{"formula": "N3≡Si• + NH2 near the polar-face Si3N4/GaN interface", "case": "1.0 Å deep in a-Si3N4 on N-face GaN (000-1), interface 2", "xc": "DFT (r2SCAN)", "remark": "one site in one model; the site was built around H, so may be tight; a lower structure may be missing; not checked against measurements", "BE relative to a free NH2 radical (positive = bound), charge state 0 initial and final [eV]": 4.29, "E_bind (gas-phase NH2 radical reference, >0 = bound), EF at midgap of GaN [eV]": 3.10, "NH2 dissociation energy to the free NH2 radical, Fermi level at the conduction-band edge of GaN [eV]": 4.28}
{"formula": "Si dangling bond (backed by two Si and one O) with added NH2 near the interface of La-doped HfO2/SiO2 on Si(001)", "case": "depth 0.4 Å in the Si, lower (001) face against SiO2, interface 4", "xc": "hybrid DFT (HSE06)", "remark": "one site in one model; the site was built around H, so may be tight; a lower structure may be missing; its depth differs with its charge; not checked against measurements", "BE relative to a free NH2 radical (positive = bound), charge state 0 initial and final [eV]": 4.37, "NH2 removal energy to a free NH2 radical with EF at the silicon valence-band maximum [eV]": 4.12, "binding energy relative to an isolated NH2 radical (positive if bound), EF at the middle of the Si gap [eV]": 4.37, "binding energy relative to an isolated NH2 radical (positive if bound), EF at the Si conduction-band minimum [eV]": 4.37}